Simulation summary

At the RPBE//r2SCAN+rVV10 level, the reaction Pt(MeCp)Me3 → Pt(MeCp)Me2* + Me* (dissociative adsorption) on Pt(111) clean surface (lateral cell area of 1.07 nm²) (remark: r2SCAN+rVV10 missed its lab check on barriers; a higher saddle may lie on the way; crowded by its periodic images; its electronic state is in doubt) shows a transition-state energy (relative to the separated reactants) of 1.09 eV and a reverse barrier of 0.71 eV.
At the r2SCAN on r2SCAN+rVV10 geometries level, the reaction B-C + CH3OH → B-OCH3 + H-C of one molecule with one B-C bond in amorphous SiBCN containing 8 atomic percent hydrogen (modeled as Si28B24N54C8H10) (minimum encountered when sampling such bonds) (remark: barely checked against measurements; the glass is a bond-switching model; this glass's gap and easiest reactions may be those of defects; probably about 0.2 eV too low, to judge by coupled cluster on molecules; the molecule may have easier ways to react) shows a transition-state energy (relative to the free gas and the empty glass) of 1.27 eV.
According to PBE0-D3(BJ) on r2SCAN+rVV10 geometries, the reaction As-As + HCl → As-Cl + H-As of one molecule with one As-As bond in vitreous As2Se3 (representative 2.48 Å As–As bond, attacked As with 2 Se + 1 As neighbours, leaving As with 2 Se + 1 As at 97° and 102° to the bond) (remark: barely checked against measurements; a learned potential made the glass; probably about 0.2 eV too low, to judge by coupled cluster on molecules; the attacked bond doesn't fully break) has a transition-state energy (relative to the free gas and the empty glass) of 1.27 eV and an activation barrier (from the molecule's lowest state beside the bond) of 1.52 eV.
At the r2SCAN on r2SCAN+rVV10 geometries level, the reaction Ge-Se + HBr → Ge-Br + H-Se of one molecule with one Ge-Se bond in vitreous GeSe2 (at a typical 2.65 Å bond making Ge–Se–Ge angles of 97° and 105°, target Ge bonded to 3 Se, leaving Se to 3 Ge) (remark: barely checked against measurements; a learned potential made the glass; probably about 0.2 eV too low, to judge by coupled cluster on molecules; the attacked bond doesn't fully break) shows a transition-state energy (relative to the free gas and the empty glass) of 1.35 eV and an activation barrier (from the molecule's lowest state beside the bond) of 0.97 eV.
At the HSE06-D3(BJ)//r2SCAN+rVV10 level, the etch step (*N)SiF3 + HF(g) + HF(g) → *NH + HF(g) + SiF4(g) (HF breaking the last Si-N back bond, with a second HF as the proton's relay; once the site has reacted with 2 HF) on β-Si3N4(0001) slab capped with 6.0 OH/nm² and 6.0 NH/nm² (1.50 nm² slab model) (remark: r2SCAN+rVV10 missed its lab check on barriers; the surface is metastable, as it has a lower form) shows a transition-state energy (relative to the separated reactants) of 0.60 eV.
According to rev-vdW-DF2 on r2SCAN+rVV10 geometries, the reaction Si-OH + HBr → Si-Br + H2O of one molecule with one Si-OH bond in SiO2 glass with six Si atoms per OH group (represented by Si36O75H6) (for cleavage of one typical Si–O bond of length 1.61 Å, Si center bound to 4 O, departing O bound to 1 H and 1 Si, Si–O–H angle 120°) (remark: barely checked against measurements; the glass is a bond-switching model; probably about 0.2 eV too low, to judge by coupled cluster on molecules; leaves out any barrier to the bond's final parting) has a transition-state energy (relative to the free gas and the empty glass) of 0.92 eV and an activation barrier (from the molecule's lowest state beside the bond) of 0.12 eV.
According to r2SCAN+rVV10, the reaction Si-CH3 + CH3OH → Si-OCH3 + CH4 of one molecule with one Si-CH3 bond in organosilicate glass (SiCOH) with one methyl group to three Si (modelled as Si30C10O55H30) (at one 1.83 Å bond picked for a low transition state, with the attacked Si bonded to 3 O and 1 C, and the leaving C to 3 H and 1 Si at angles of 108°, 112° and 113° to the bond) (remark: barely checked against measurements; the glass is a bond-switching model; probably about 0.2 eV too low, to judge by coupled cluster on molecules) has a transition-state energy (relative to the free gas and the empty glass) of 1.36 eV and an activation barrier (from the molecule's lowest state beside the bond) of 1.87 eV.
According to rev-vdW-DF2//r2SCAN+rVV10, the reaction O-Zr(NEtMe)3* + O3 → O-Zr(NEtMe)2(NMeCHMe-OOOH)* (oxidant's insertion; following O-H* + Zr(NEtMe)4 → O-Zr(NEtMe)3* + HNEtMe; the grafted Zr is bonded to one O and one OH of the surface) on α-cristobalite SiO2(101) terminated by 4.9 non-geminal single silanol groups per nm² (lateral cell area of 1.63 nm²) (remark: not checked against measurements; a higher saddle may lie on the way; a spin crossing wasn't calculated; one determinant describes ozone poorly) has a transition-state energy (relative to the separated reactants) of -1.14 eV and a reverse barrier (from an intermediate) of 1.26 eV.
At the r2SCAN+rVV10 level, the reaction Mg-O + NH3 → Mg-NH2 + H-O of one molecule with one Mg-O bond in vitreous CaMgSi2O6 (at one 2.01 Å bond picked for a low transition state, with the attacked Mg bonded to 4 O, and the leaving O to 1 Si, 2 Mg and 1 Ca at angles of 87°, 113° and 126° to the bond) (remark: barely checked against measurements; a learned potential made the glass; other bonds change too; probably about 0.2 eV too low, to judge by coupled cluster on molecules; the search is unsure in glasses with a metal) shows a transition-state energy (relative to the free gas and the empty glass) of 0.85 eV and an activation barrier (from the molecule's lowest state beside the bond) of 1.41 eV.
At the r2SCAN+rVV10 level, the reaction Si-O + H2 → Si-H + H-O of one molecule with one Si-O bond in vitreous Si4O5N2 (for one representative 1.62 Å Si–O bond, attacked Si coordinated by 3 O and 1 N, leaving O by 2 Si, Si–O–Si angle 124°) (remark: barely checked against measurements; a learned potential made the glass; probably about 0.2 eV too low, to judge by coupled cluster on molecules; the attacked bond doesn't fully break) shows a transition-state energy (relative to the free gas and the empty glass) of 2.56 eV and an activation barrier (from the molecule's lowest state beside the bond) of 2.62 eV.
At the r2SCAN on r2SCAN+rVV10 geometries level, the reaction Ge-Ge + HCl → Ge-Cl + H-Ge of one molecule with one Ge-Ge bond in vitreous GeSe (single Ge–Ge bond (2.58 Å) chosen for a low TS energy, attacked Ge with 3 Se and 1 Ge neighbours, leaving Ge with 1 Se and 2 Ge neighbours at angles of 93° and 97° to the bond) (remark: barely checked against measurements; a learned potential made the glass; probably about 0.2 eV too low, to judge by coupled cluster on molecules; the attacked bond doesn't fully break) shows a transition-state energy (relative to the free gas and the empty glass) of 1.12 eV and an activation barrier (from the molecule's lowest state beside the bond) of 0.51 eV.
At the r2SCAN on r2SCAN+rVV10 geometries level, the reaction Si-C + H2S → Si-SH + H-C of one molecule with one Si-C bond in amorphous SiC:H with a hydrogen content of 42 at.% (simulation cell Si40C44H60) (single typical site, bond length 1.9 Å, first shell of target Si: 4 C, of leaving C: 2 H and 2 Si, angles to the bond at C: 106°, 108°, 109°) (remark: barely checked against measurements; the glass is a bond-switching model; other bonds change too; probably about 0.2 eV too low, to judge by coupled cluster on molecules; the highest of 2 saddles) shows a transition-state energy (relative to the free gas and the empty glass) of 3.92 eV and an activation barrier (from the molecule's lowest state beside the bond) of 3.08 eV.